Computed values

compound & space group & system & expt. & theory & result \\
\hline
IrAsS4 & C2/m, no. 12 & calculated at 600 K & - & r2SCAN+rVV10 & lattice thermal conductivity (κ_l) along [100] 4.0 W/(m·K); b-axis lattice thermal conductivity 17 W/(m·K); lattice thermal conductivity along [001] 15 W/(m·K) \\
orthorhombic BaF2 & Pnma & at 300 K & BaF2 (fluorite, Fm-3m): thermal conductivity = 12 W/(m K) (300 K) & DFT (r2SCAN) & κ_L 1.6 W/(m·K); κ_L (isotopically pure) 1.6 W/(m·K); lattice thermal conductivity including grain-boundary scattering (100 nm grains) 1.3 W/(m·K); lattice thermal diffusivity 0.72 mm²/s; constant-volume volumetric heat capacity ρc_v 2.16 MJ/(m³ K); anharmonic phonon linewidth as a percentage of phonon frequency (weighted by heat capacity) 5.3 \\